First-principles data

We ran DFT-LDA on the (010) surface plane of Mg1 Te4 Y2 (C2/m, #12) (8.5 Å thick film) and found that its electron affinity χ is 4.1 eV.
When the (001) surface plane of As1 Ga1 Na1 (C2/m, #12) (21.3 Å thick film) is calculated with HSE, the electron affinity χ is 2.2 eV.
When the (100) surface plane of Al2 As3 B1 (I-4m2, #119) (9.4 Å thick film) is calculated with SCAN+rVV10, the electron affinity χ is 4.9 eV.
We ran HSE on the (001) surface of CsHg2GaSe4 (I222) (4.6 Å film) and found that its electron affinity χ is 2.9 eV.
When the (100) surface plane of Ba2 I2 Mg1 S2 (I4/mmm, #139) (9.9 Å thick film) is calculated with r²SCAN, the electron affinity χ is 2.2 eV.
When a sheet of W2SeTe3 (P2/m) (1 layer) is calculated with HSE (remark: doubtful), the electron affinity χ is 3.6 eV.
When a sheet of CoTeI (C2/m) (3 layers) is calculated with rVV10, the electron affinity χ is 4.6 eV.
We ran DFT-LDA on the (11-20) surface plane of Ni1 O6 Y2 Zn1 (R-3, #148) (8.1 Å thick film) and found that its electron affinity χ is 6.2 eV.
We ran HSE12 on the (110) surface plane of Po1 Ra1 (Fm-3m, #225) (12.9 Å thick film) and found that its electron affinity χ is 2.5 eV.
When the (110) surface plane of F8 Ni1 Y2 (C2/m, #12) (11.0 Å thick film) is calculated with r2SCAN+rVV10, the electron affinity χ is 2.2 eV.
When the (11-20) surface plane of Cd3 Mg2 Se1 Te4 (R3m, #160) (6.8 Å thick film) is calculated with GGA-PBEsol, the electron affinity χ is 3.8 eV.
When a freestanding sheet of germanium monophosphide (R3m, #160) (3-layer slab) is calculated with HSE12 (remark: doubtful), the electron affinity χ is 4.3 eV.
When a freestanding sheet of H1 Te2 V1 (R3m, #160) (3-layer slab) is calculated with HSE06+D3, the electron affinity χ is 3.8 eV.
When the (100) surface plane of As3 Ba1 (P21/c, #14) (12.9 Å thick film) is calculated with r²SCAN, the electron affinity χ is 2.4 eV.
We ran r²SCAN on a thin (001)-oriented layer of strontium nitride fluoride (thickness ≈ 13 Å) and found that its electron affinity χ is 1.3 eV.
We ran GGA-PBEsol on a thin (110)-oriented layer of Cs2 F6 Rb1 Sc1 (thickness: approx. 13 Å, indexing: ordered cell) and found that its electron affinity χ is 1.4 eV.
When the (110) surface plane of Au1 Sb1 Sr2 (Fm-3m, #225) (5.5 Å thick film) is calculated with HISS+SOC, the electron affinity χ is 2.5 eV.
When the (100) surface plane of Ag1 Ba1 Na1 Se4 Sn1 (I-4, #82) (3.7 Å thick film) is calculated with r²SCAN, the electron affinity χ is 3.8 eV.
We ran DFT-LDA on a freestanding sheet of Mo1 Se1 Te1 (P63mc, #186) (layer count 1) (remark: doubtful) and found that its electron affinity χ is 3.7 eV.
When the (100) surface plane of Al2 Ga1 In3 N6 (C2, #5) (5.0 Å thick film) is calculated with HSE, the electron affinity χ is 3.9 eV.
We ran GGA-PBEsol on the (101) surface of Ag2CdI4 (I-42m) (5.7 Å film) and found that its electron affinity χ is 3.4 eV.
When P on the As site in a sheet of As1 Ge1 Se1 (site fraction 1/12) is calculated with HISS, the electron affinity χ is 3.8 eV.
When the (11-20) surface plane of B1 Ga4 P5 (R3m, #160) (5.6 Å thick film) is calculated with DFT-LDA, the electron affinity χ is 5.0 eV.
We ran GGA-PBEsol on the (110) surface plane of ordered In0.5Ga0.5Sb (I-42d, #122) (11.2 Å thick film) and found that its electron affinity χ is 4.0 eV.
When the (010) surface plane of Ca1 O6 Sr5 (C2/m, #12) (5.4 Å thick film) is calculated with r2SCAN+D3(BJ), the electron affinity χ is 1.3 eV.
We ran rev-vdW-DF2 on a freestanding sheet of Hf2 S7 Se1 Zr2 (Cm, #8) (2-layer slab) and found that its electron affinity χ is 5.4 eV.
We ran r2SCAN+D3(BJ)-ATM on the (010) surface of ZnSiO3 (Pnc2) (14.4 Å film) and found that its electron affinity χ is 3.5 eV.
When the (001) surface plane of LiTiSi2O6 pyroxene (9.9 Å thick film) is calculated with r2SCAN+D3(BJ), the electron affinity χ is 4.8 eV.
We ran r²SCAN on the (11-20) surface plane of Hg2 Mg1 Te5 Zn2 (R3m, #160) (6.7 Å thick film) and found that its electron affinity χ is 3.7 eV.
When the (001) surface of Ag2SO3 (P21/c) (14.1 Å film) is calculated with HSE12, the electron affinity χ is 2.8 eV.
When the (11-20) surface plane of Al2 As4 B1 In1 (R3m, #160) (9.8 Å thick film) is calculated with r²SCAN, the electron affinity χ is 4.2 eV.
We ran GGA-PBEsol on the (110) surface of Pb2Ti3O8 (C2/m) (16.0 Å film) and found that its electron affinity χ is 3.3 eV.